Q: What does r2SCAN meta-GGA give for Sc on Si's site at the threading edge (a-type) dislocation in silicon carbide (P63mc) (4H polytype, Burgers vector 1/3⟨11-20⟩, line along [0001], glide plane (1-100), lowest core structure found, one defect per 10.1 Å of line)?
A: The distance from Sc to its nearest atom (at the core, charge -1) is 2.23 Å, the Löwdin charge of Sc (at the core, charge -1) is 1.17 e, the distance of its best site from the core's centre (charge -1) is 1.3 Å and the excess Voronoi volume of its best site in the clean core (charge -1) is 27.3 %.

Q: What does RPBE on r²SCAN geometries give for dissolved Ga in niobium trialuminide (I4/mmm) (rich limits set by the pure elements or spontaneous vacancies, ignoring other compounds) (remark: the same calculation in r2SCAN missed its lab check)?
A: The equilibrium activation energy of diffusion by Al vacancies, from its most stable site (Nb-rich) is 2.45 eV and the equilibrium activation energy of diffusion by Al vacancies, from its most stable site (Al-rich) is 3.01 eV.

Task: estimate the HSE06 hybrid DFT result for a complex of Se on a lattice site and Ga on a lattice site (Se_Si–Ga_Si) in silicon (net spin 0 μB at charge +1 and 1 μB at charge 0).
Answer: mass-weighted displacement ΔQ between the charge states (+1/0) 0.87 amu^½ Å and largest displacement of an atom between the charge states (+1/0) 0.06 Å

Q: What does HSE06-D3(BJ)//r²SCAN+rVV10 give for the reaction H2O(g) → OH* + H* (dissociative adsorption; OH goes to the Ga atom and H to the As atom) at two bonded surface atoms (bare Ga and bare As) on adsorbate-free GaAs(111)A in its (2×2) phase (1.66 nm² cell) (remark: not checked against measurements)?
A: The adsorption energy before reaction (negative if bound) is -0.47 eV and the reaction energy (from the separated reactants to the product) is -0.14 eV.

Task: estimate the HSE06 on r²SCAN geometries result for an O atom (neighbours Ga at 1.87 Å (which has 4 O), Zn at 1.93 Å (4 O), In at 2.23 Å (6 O); 1.43 Å from the defect) at an O vacancy (charge +2; the missing O was bonded to 2 Ga and 1 Zn; nearest metals Zn at 2.0 Å, Ga at 2.3 Å, Ga at 2.6 Å, In at 3.0 Å and Ga at 3.7 Å) in amorphous In-Ga-Zn oxide (In:Ga:Zn = 1:4:1) (remark: such values missed their lab check; a learned potential made the glass; includes a lasting rearrangement of the glass).
Answer: quadrupole coupling C_Q of ¹⁷O 5.66 MHz and field-gradient asymmetry η 0.76

Q: What does HSE06 on r²SCAN geometries give for an In atom (bonded to 5 O; 3.24 Å from the defect) at an O vacancy holding one H (charge +1; as H on metal; the missing O was bonded to 2 In and 1 Ga; nearest metals Ga at 1.8 Å, In at 2.1 Å, In at 2.6 Å, In at 3.2 Å and In at 3.7 Å) in amorphous In-Ga-Zn oxide (In:Ga:Zn = 3:1:1) (remark: such values missed their lab check, which had only other elements; a learned potential made the glass)?
A: The quadrupole coupling C_Q of ¹¹⁵In is -173 MHz.

Task: estimate the DFT (PBEsol) result for the band of the rock of CH3 bonded to C (mixed with the rock of CH2 bonded to C and Ru; the higher in wavenumber of 2 such; one mode per cell) at the reacting site after the step O-H* + Ru(EtCp)(dmpd) → O-Ru(dmpd)* + EtCpH (dmpd = 2,4-dimethylpentadienyl) on hydroxylated (101) face of α-cristobalite SiO2 with 4.9 OH nm⁻² present as single silanols (1.6 nm² cell) (remark: such values missed their lab check in r2SCAN+rVV10; the product may have lower forms).
Answer: harmonic wavenumber 1038 cm-1

Task: estimate the r²SCAN+rVV10 result for one Br atom on free-standing graphene with a single C vacancy whose 3 rim atoms are replaced by N (remark: r2SCAN+rVV10 missed the one such barrier measured; bonds of the sheet break open; the atom probably desorbs more easily than it passes).
Answer: barrier to pass through the sheet from where it lands 6.43 eV and barrier to pass through the sheet from its deepest site 6.44 eV

Q: What does ωB97M-V without VV10//ωB97X-D3(BJ) give for gaseous YCp2H (name: bis(cyclopentadienyl)hydridoyttrium) (remark: not checked against measurements)?
A: The mean static electronic polarizability is 21.3 Å³.

Q: What does r²SCAN ΔSCF on r²SCAN+rVV10 geometries give for a C atom (in C8H24N4Ta; bonded to 3 H and N; one of 8 alike) of the adsorbed product of the step O-H* + Ta(NMe2)5 → O-Ta(NMe2)4* + HNMe2 on hydroxylated wurtzite ZnO(10-10), with 3.0 terminal OH, 3.0 bridging OH and 3.0 H2O per nm² of surface (coverage 0.75 per nm²) (remark: not checked against measurements; the product may have lower forms)?
A: The core-level C 1s binding-energy shift (relative to C bonded to 3 H and N in gaseous Ta(NMe2)5) is -0.86 eV, the initial-state part of the C 1s shift (relative to C bonded to 3 H and N in gaseous Ta(NMe2)5) is 0.12 eV and the final-state (screening) part of the C 1s shift (relative to C bonded to 3 H and N in gaseous Ta(NMe2)5) is -0.98 eV.

Task: estimate the r²SCAN+rVV10 result for a surface Cu atom (bonded to H and 9 Cu, and to Si of the adsorbate; level with the adsorbate-free surface's top heavy atom; one of 2 alike) beside intact adsorbed SiH2(NEt2)2 on bare Cu(111) slab (coverage 0.67 per nm²).
Answer: bond length Cu-H 1.64 Å, shortest bond length Cu-Cu 2.50 Å, longest bond length Cu-Cu 2.61 Å and bond length Cu-Si (to the adsorbate) 2.36 Å

Task: estimate the r2SCAN meta-GGA result for indium phosphide (F-43m) (under a constant hydrostatic pressure of 4 GPa, in tension along [100], other stresses relaxed, stress and strain counted from the hydrostatic state) (remark: past the first instability in r2SCAN).
Answer: strain enthalpy (at 25% tensile strain) 335.8 meV/atom

Task: estimate the r²SCAN on HSE06 geometries result for a complex of Mg on a lattice site and Be on a lattice site (Mg_C–Be_C) in diamond (carbon) (charge 0, spin 1, about C3v symmetry).
Answer: net spin on all the Be atoms 0.01 electrons, net spin on all the C atoms 1.91 electrons and net spin on all the Mg atoms 0.09 electrons

Task: estimate the TASK result for Si_Hf near the a-HfO2/a-InGaZn4O7 interface (1.2 Å into the amorphous HfO2 from interface 1, at a site bonded to 5 O) (remark: one site in one model; shallow levels aren't counted; includes a wider rearrangement of the stack).
Answer: stable charge across the gap of amorphous InGaZn4O7 0.00 e

Q: What does ωB97M-V/SMD//B3LYP-D4 give for the second transition state in the aqueous cleavage of the Ge-Ge bond of Ge(OGeH3)(GeH3)2-GeH3 (a cluster model of germanium under its native oxide) by HF2⁻ (3 further explicit waters, etchant at 1 mol/L, direct path with no adduct; at this point: H transfer)?
A: The intrinsic atomic orbital charge on the central Ge is 0.95 e and the intrinsic atomic orbital charge on the leaving Ge is -0.16 e.

Q: What does optB88-vdW//rev-vdW-DF2 give for cyclo[C(CHCHO)CHCHCHCH]* → cyclo[C(CHCH)CHCHCHCH]* + O* on Rh(100) (remark: not checked against measurements)?
A: The reaction energy (each species adsorbed separately) is 0.02 eV.